Computed values

compound  symmetry  theory  result
Cd6S5Se  C222, no. 21  PET-OMat-S (machine-learned potential)  cell volume per atom 27 Å^3/atom
Bi2CaHg2Na2  R-3m, no. 166  HSE06  density of states within about 0.2 eV of the Fermi energy 0.298 states/eV per atom